DFT results

SiPh(OMe)3 adsorbed on amorphous Al2O3 with 7.2 OH per nm² (0.45 intact molecules per nm²) was studied in r²SCAN+rVV10 (remark: one small patch, and a learned potential made the glass; the surface is metastable, as it has a lower form), where its shortest bond from adsorbate O to surface Al equals 2.03 angstrom, its shortest O-H···O hydrogen bond length, from surface H to acceptor O equals 1.74 angstrom, its maximum change in Si–O bond length upon adsorption equals 0.066 angstrom and its maximum change in C–O bond length upon adsorption equals 0.048 angstrom.
the H2O/NiAl(110) adsorption system with a bare substrate (1.08 intact molecules per nm²) was studied in rev-vdW-DF2, where its shortest bond from adsorbate O to surface Al equals 2.07 angstrom.
O(ads) on bare Al(111), atomic adsorption (θ = 0.91 nm⁻²) was studied in vdW-DF2, where its shortest bond from adsorbate O to surface Al equals 1.87 angstrom.